Simulation summary

RPBE//rev-vdW-DF2 run on reaction HfCp2N* + H* → HfCpN* + CpH* on Hf/N-terminated HfN(100) (remark: an adsorbate's ring lies on the surface, and has nearly left its metal; the saddle is only one stage's, and another may be higher; the barrier may be far too high, as the path may not begin at the reactant's lowest pose; DFT didn't follow the whole path) finished: activation energy relative to the separately adsorbed reactants = 1.85 eV
optB88-vdW//rev-vdW-DF2 run on reaction Co(Me-amd)2* + O* → Co(Me-amd)* + CH3NC(CH3)(O)NCH3* on Co(0001), Me-amd: N,N'-dimethylacetamidinate (remark: the same calculation in rev-vdW-DF2 missed its lab check; the saddle has no imaginary mode on a rigid slab; the barrier may be too low, as DFT didn't follow the whole path; DFT didn't follow the whole path) finished: activation energy relative to the separately adsorbed reactants = 2.21 eV
rev-vdW-DF2 run on reaction Rh(acac)(cod)* + H* → Rh(cod)* + Hacac* on Rh(111) precovered with 5.1 H per nm², 1.57 nm² cell, Hacac: acetylacetone (enol), acac: acetylacetonate, cod: 1,5-cyclooctadiene (remark: this method missed its lab check on clean surfaces' barriers; a lower path, on which other bonds change too, may exist) finished: activation energy relative to the separately adsorbed reactants = 1.26 eV
optB88-vdW//rev-vdW-DF2 run on Ir(CH2CHCHCH2) + O → Ir(CH2CHCHCH) + OH reaction with all species adsorbed on Ir(100) (remark: the same calculation in rev-vdW-DF2 missed its lab check) finished: activation energy relative to the separately adsorbed reactants = 1.19 eV
RPBE//rev-vdW-DF2 run on the reaction Ti(N(CH3)2)3(Cp)* + H* → Ti(N(CH3)2)2(Cp)* + HN(CH3)2* on N/Ti-terminated TiN(100) finished: activation energy relative to the separately adsorbed reactants = 0.99 eV
optB88-vdW//rev-vdW-DF2 run on reaction Ni(tmeda)Cl* + Al(CH3)3Cl* → Ni(tmeda)(CH3)Cl* + Al(CH3)2Cl* on Al-terminated Ni2Al3(10-11), tmeda: tetramethylethylenediamine (remark: the same calculation in rev-vdW-DF2 missed its lab check) finished: activation energy relative to the separately adsorbed reactants = 1.07 eV
r²SCAN+rVV10//rev-vdW-DF2 run on reaction Ni(EtCp)2* + H* → Ni(EtCp)* + EtCpH* on Ni/Si-terminated NiSi(111) precovered with 2.6 H per nm², 1.54 nm² cell, EtCpH: 1-ethylcyclopentadiene (remark: the same calculation in rev-vdW-DF2 missed its lab check on clean surfaces' barriers; the layer rearranges into a higher form than its reference, and a lower one may exist; the barrier may be too low, as DFT didn't follow the whole path; DFT didn't follow the whole path; the saddle is mainly another motion than the bond's breaking) finished: activation energy relative to the separately adsorbed reactants = 1.01 eV
r²SCAN+rVV10//rev-vdW-DF2 run on the reaction Ru(cod)(CO)3* + O* → Ru(cod)(CO)2* + CO2* on Ru(0001) precovered with 7.5 O per nm², 1.59 nm² cell, cod: 1,5-cyclooctadiene (remark: the same calculation in rev-vdW-DF2 missed its lab check on clean surfaces' barriers; a ligand is bound by another atom than usual; the barrier may be too low, as DFT didn't follow the whole path; DFT didn't follow the whole path) finished: activation energy relative to the separately adsorbed reactants = 1.94 eV
RPBE//rev-vdW-DF2 run on reaction PtCl2(CO)2* + H* → PtCl(CO)2* + HCl* on Si-terminated PtSi(011) (axes b < a < c) precovered with 2.5 H per nm², A = 1.58 nm² (remark: a pose with a barely broken bond is lower; an adsorbed state may be short-lived; it may split as it lands; the barrier may be too high, as the path starts above the reactants' lowest state) finished: activation energy relative to the separately adsorbed reactants = 1.04 eV
rev-vdW-DF2 run on elementary step H2O* + Cl* ⟶ HCl* + OH* on Cl-precovered Mo(321) at 7.2 Cl per nm², A = 1.11 nm² (remark: this method missed its lab check on clean surfaces' barriers) finished: activation energy relative to the separately adsorbed reactants = 0.84 eV, reverse reaction barrier with respect to separately adsorbed products = 0.10 eV
RPBE//rev-vdW-DF2 run on elementary step NH3* + F* → NH2* + HF* on Si/Ti-terminated Ti5Si3(0001) (remark: the program warned about an electronic state) finished: activation energy relative to the separately adsorbed reactants = 2.12 eV
optB88-vdW//rev-vdW-DF2 run on the reaction CH2CH(CH2)O* + O* → CH2CH(CH)O* + OH* on Pt(111) (remark: the same calculation in rev-vdW-DF2 missed its lab check) finished: activation energy relative to the separately adsorbed reactants = 1.41 eV